ωB97X-D3(BJ) gives the gas-phase ligand exchange Al(C2H5)Cl2 + Zn(C2H5)2 → Al(C2H5)2Cl + Zn(C2H5)Cl a Al-C distance (new bond in the first product) of 1.95 Å, a Al-C Mayer bond order (new bond in the first product) of 1.06, a Hirshfeld charge on the Al in the first product of 0.56 e, a Zn-Cl distance (new bond in the second product) of 2.11 Å, a Zn-Cl Mayer bond order (new bond in the second product) of 1.02 and a Hirshfeld charge on the Zn in the second product of 0.50 e.
ωB97X-D3(BJ) gives the product complex of the gas-phase ligand exchange AlH(C2H5)2 + AlH3 → AlH2(C2H5) + AlH2(C2H5) (spin singlet) a Al-C distance (bond that the reaction breaks) of 3.89 Å, a Al-C Mayer bond order (bond that the reaction breaks) of 0.00, a Al-H distance (bond that the reaction breaks) of 3.57 Å, a Al-H Mayer bond order (bond that the reaction breaks) of 0.00, a Al-H distance (bond that the reaction forms) of 1.58 Å and a Al-H Mayer bond order (bond that the reaction forms) of 0.96.
ωB97X-D3(BJ) predicts that the initial complex of GaH₂(CH₃) with AlH₃ on the gas-phase ligand-exchange pathway to GaH₃ + AlH₂(CH₃) (spin singlet) has a Al-C distance (bond that the reaction forms) of 3.84 Å and a Al-C Mayer bond order (bond that the reaction forms) of 0.00.
ωB97X-D3(BJ) predicts that the reactant complex of the gas-phase ligand exchange YCp3 + AlH3 → YHCp2 + AlH2Cp (spin singlet) has a Al-C distance (bond that the reaction forms) of 2.33 Å and a Al-C Mayer bond order (bond that the reaction forms) of 0.38.
ωB97X-D3(BJ) predicts that the transition state of the gas-phase ligand exchange Ni(CH2CHCH2)Cp + Al(C2H5)3 → Ni(C2H5)Cp + Al(CH2CHCH2)(C2H5)2 (singlet path, step 2 of 2) (remark: spin-contaminated) has a Al-C distance (bond that the reaction forms) of 2.01 Å and a Al-C Mayer bond order (bond that the reaction forms) of 1.07.
ωB97X-D3(BJ) predicts that the initial complex of Al(CH₃)₂Cl with SnCl₄ on the gas-phase ligand-exchange pathway to Al(CH₃)Cl₂ + Sn(CH₃)Cl₃ (spin singlet) has a Al-C distance (bond that the reaction breaks) of 1.94 Å, a Al-C Mayer bond order (bond that the reaction breaks) of 1.14, a Sn-Cl distance (bond that the reaction breaks) of 2.41 Å, a Sn-Cl Mayer bond order (bond that the reaction breaks) of 0.70, a Al-Cl distance (bond that the reaction forms) of 2.38 Å and a Al-Cl Mayer bond order (bond that the reaction forms) of 0.50.
ωB97X-D3(BJ) gives the reactant complex (RC) of the protolysis Al(CH₃O)(CH₃)₂(g) + CH₃OH(g) → Al(CH₃O)₂(CH₃)(g) + CH₄(g) (spin singlet) a Al-C distance (bond that the reaction breaks) of 1.96 Å, a Al-C Mayer bond order (bond that the reaction breaks) of 1.05, a H-O distance (bond that the reaction breaks) of 0.98 Å, a H-O Mayer bond order (bond that the reaction breaks) of 0.90, a Al-O distance (bond that the reaction forms) of 1.99 Å and a Al-O Mayer bond order (bond that the reaction forms) of 0.46.
ωB97X-D3(BJ) predicts that the gas-phase proton-transfer reaction AlH(CH₃)I + HI → AlHI₂ + CH₄ has a Al-C distance (reacting bond in the first reactant) of 1.94 Å, a Al-C Mayer bond order (reacting bond in the first reactant) of 1.11, a Hirshfeld charge on the Al in the first reactant of 0.49 e, a H-I distance (reacting bond in the second reactant) of 1.61 Å and a H-I Mayer bond order (reacting bond in the second reactant) of 0.99.